Calculations on GeHfN2 (P4/mmm) with PET-MAD-S 1.6 (machine-learned potential) yield a lowest optical phonon at the zone centre (negative if imaginary) of -227.6 cm⁻¹.
With PBEsol+D3(BJ), we obtain for Na2LiF3 (P-3m1) (-2% biaxial strain in the (0001) plane) a lowest optical phonon at the zone centre (negative if imaginary) of 153.7 cm⁻¹.
Calculations on GeN2OSi (Cm) ((001) in-plane biaxial strain of -1.5%) with DFT-PBE yield a lowest optical phonon at the zone centre (negative if imaginary) of 207.4 cm⁻¹.
Calculations on a 2D sheet of S4TaW with MACE-MPA-0 (machine-learned potential) yield a lowest optical phonon at the zone centre (negative if imaginary) of 78.38 cm⁻¹.
With DFT-PBEsol, we obtain for NbO4Y (P-4m2) a lowest optical phonon at the zone centre (negative if imaginary) of -191.7 cm⁻¹, a mean electronic relative permittivity of 6.691, a long-wavelength refractive index (mean over directions) of 2.587 and a birefringence (extraordinary less ordinary index) of -0.392.
Calculations on TlBi2 (P6/mmm) with vdW-DF-cx yield a lowest optical phonon at the zone centre (negative if imaginary) of 23.83 cm⁻¹.
With DFT (LDA), we obtain for LaN2Sc (P4/mmm) (remark: doubtful: differences from other cells or methods may come from unequal k-meshes, smearings or other settings) a lowest optical phonon at the zone centre (negative if imaginary) of -497.8 cm⁻¹.
Calculations on Ba2HgFeS4 (P4/mmm) with DFT-PBEsol yield a lowest optical phonon at the zone centre (negative if imaginary) of 35.47 cm⁻¹.
Calculations on Cl4Hf (P2/c) with PBE+D3(BJ) yield a lowest optical phonon at the zone centre (negative if imaginary) of 39.49 cm⁻¹, a mean electronic relative permittivity of 3.241 and a long-wavelength refractive index (mean over directions) of 1.800.
Calculations on ordered Hg0.5Zn0.5Se (P3m1) (+1.5% shear deformation between [11-20] and [1-100]) with DFT-PBEsol yield a lowest optical phonon at the zone centre (negative if imaginary) of 28.38 cm⁻¹.
Calculations on CdMgTe4Zn2 (P3m1) with MACE-MPA-0 (machine-learned potential) yield a lowest optical phonon at the zone centre (negative if imaginary) of 26.03 cm⁻¹.
With DFT (LDA), we obtain for YSc2In2N5 (Imm2) (+1% biaxial strain in the (001) plane) a lowest optical phonon at the zone centre (negative if imaginary) of 98.46 cm⁻¹.
With PET-OMat-S (machine-learned potential), we obtain for MoTa (Cmmm) ((100) in-plane biaxial strain of +2.25%) a lowest optical phonon at the zone centre (negative if imaginary) of 152.3 cm⁻¹.
With DFT (LDA), we obtain for TlZr3 (Pm-3n) a lowest optical phonon at the zone centre (negative if imaginary) of 76.19 cm⁻¹.
Calculations on ordered Si0.5Ge0.5 (Pmma) (at 6 GPa) with SCAN yield a lowest optical phonon at the zone centre (negative if imaginary) of 99.15 cm⁻¹.
Calculations on Hf2MoN4Nb (P-6m2) with PET-OMAD-S (machine-learned potential) yield a lowest optical phonon at the zone centre (negative if imaginary) of 82.79 cm⁻¹.
With DFT-r2SCAN, we obtain for KO6ScSn2 (P4/mmm) a lowest optical phonon at the zone centre (negative if imaginary) of -267.0 cm⁻¹.
Calculations on AlCOTl (P63mc) with DFT-r2SCAN yield a lowest optical phonon at the zone centre (negative if imaginary) of 10.52 cm⁻¹.
With PET-MAD-S 1.6 (machine-learned potential), we obtain for ZnS2 (Pa-3) a lowest optical phonon at the zone centre (negative if imaginary) of 78.70 cm⁻¹.
Calculations on Heusler CuRh2Sn (Fm-3m) ((001) in-plane biaxial strain of +1.2%) with MACE-MPA-0 (machine-learned potential) yield a lowest optical phonon at the zone centre (negative if imaginary) of 153.0 cm⁻¹.
With PET-MAD-S 1.6 (machine-learned potential), we obtain for a 2D sheet of Sb2SeTe2 (biaxial strain ε∥ = +1.2%) a lowest optical phonon at the zone centre (negative if imaginary) of 40.39 cm⁻¹.
With DFT (LDA), we obtain for a 2D sheet of Se2Ti a lowest optical phonon at the zone centre (negative if imaginary) of 136.3 cm⁻¹.
With PET-OMat-S (machine-learned potential), we obtain for AsCu2Fe2Sb (P4mm) a lowest optical phonon at the zone centre (negative if imaginary) of 85.80 cm⁻¹.
With MEAM (force field), we obtain for MnFe2Co (P3m1) a lowest optical phonon at the zone centre (negative if imaginary) of 89.22 cm⁻¹.
With PET-MAD-S 1.6 (machine-learned potential), we obtain for SeSn4Te4Zn (I4mm) a lowest optical phonon at the zone centre (negative if imaginary) of -92.89 cm⁻¹.
Calculations on Al2In6N7P (Cm) with PET-OMat-S (machine-learned potential) yield a lowest optical phonon at the zone centre (negative if imaginary) of 47.09 cm⁻¹.
Calculations on SnGe5N8 (Pm) with PET-OMat-S (machine-learned potential) yield a lowest optical phonon at the zone centre (negative if imaginary) of 88.98 cm⁻¹.
With r2SCAN+D3(BJ), we obtain for S3Zr (P21/m) ((001) in-plane biaxial strain of -2%) a lowest optical phonon at the zone centre (negative if imaginary) of 83.02 cm⁻¹.
With PET-OMat-S (machine-learned potential), we obtain for MnNiPdPt (Pmmm) a lowest optical phonon at the zone centre (negative if imaginary) of 119.8 cm⁻¹.
Calculations on O3Ti2 (R-3m) (at 3 GPa) with DFT-PBE yield a lowest optical phonon at the zone centre (negative if imaginary) of -166.9 cm⁻¹.
With rev-vdW-DF2, we obtain for MoSeTe (P-6m2) a lowest optical phonon at the zone centre (negative if imaginary) of 26.54 cm⁻¹.
Calculations on BeBr2 (Ibam) (-3% [001] uniaxial strain) with PBE+D3(BJ) yield a lowest optical phonon at the zone centre (negative if imaginary) of 48.97 cm⁻¹, a mean electronic relative permittivity of 3.150 and a long-wavelength refractive index (mean over directions) of 1.775.